Calculated properties

| Compound | Space group | Case | Theory | Remark | Result |
|---|---|---|---|---|---|
| GeBiSbTe4 | Pm | 2D form, 1-layer-thick film | rev-vdW-DF2 | doubtful | electron affinity 4.41 eV |
| MgCdZn4O6 | Pmm2 | V_O⁰ (next to 1 Mg and 3 Zn), 24-atom host supercell | HSE06@PBE | - | calculated widest gap near the Fermi level 1.637 eV; calculated gap between filled and empty levels 1.637 eV |
| HfTaC2 | R-3m | - | GGA-PBEsol | - | density of states within about 0.2 eV of the Fermi level 0.279 states/eV per atom; mean Fermi velocity 7.463 10⁵ m/s |
| PtCuAl4 | P4/mmm | (101) facet, thickness t = 10.1 Å | r²SCAN | - | calculated band gap 0.00 eV |
| CoSn2 | I4/mcm | - | DFT-LDA | doubtful: it includes the strain energy of another functional's geometry | formation energy -0.17 eV/atom |
| ScIn2Al3N6 | Cm | - | GGA-PBE | - | volume 13.0 Å³/atom |
| diamond-cubic Ge | Fd-3m | As substituting for Ge, 1 in 32 | PET-OMat-S (machine-learned potential) | - | substitution energy 0.14 eV |
| K2PtH4 | I4/mmm | - | GGA-PBEsol | - | lattice constant a 5.669 Å; lattice constant c 7.658 Å; density 3.743 g/cm³; mean distance to the nearest neighbour 1.977 Å; shortest distance between two atoms 1.650 Å |
| MoAl5 | R-3c | V_Al⁰ (next to 10 Al and 2 Mo), Mo-rich limit, 48-atom supercell | GGA-PBE | doubtful | formation energy 0.72 eV |
| ordered Sn0.25Si0.125Ge0.625 | Ima2 | - | GGA-PBE | - | volume 26.4 Å³/atom |
| Ni3Pt5GeSi7 | Pm | - | GGA-PBE | - | mean distance from Ni to its 10 nearest neighbours 2.608 Å; mean distance from Pt to its 10 nearest neighbours 2.654 Å |
| RuIr6 | C2/m | (100) facet, thickness t = 12.7 Å | GGA-PBEsol | - | work function 5.21 eV |